compound	space group	system	theory	remark	result
InGaZnO$_4$	P2/m	oxygen-site nitrogen paired with oxygen-site nitrogen, ordered cation arrangement, most stable geometry at each charge q	r²SCAN	the spin is unsure; the supercell may bias an open shell's anisotropy; not checked against measurements	dΔE_f/dε for (001) in-plane biaxial strain (positive in tension), q = +2, ε$_F$ = 0 at the VBM 13 meV/%; slope of defect formation energy vs. tensile strain, uniaxial stress along [100], charge +2, Fermi level at the valence band edge -16 meV/%
monoclinic ZrO2	P21/c	Ti on Zr's site, in its lowest form at each charge	HSE06	the supercell may bias an open shell's anisotropy; not checked against measurements	dΔE_f/dε for (001) in-plane biaxial strain (positive in tension), q = -1, ε$_F$ = 0 at the VBM 5 meV/%; slope of defect formation energy vs. tensile strain, uniaxial stress along [100], charge -1, Fermi level at the valence band edge -26 meV/%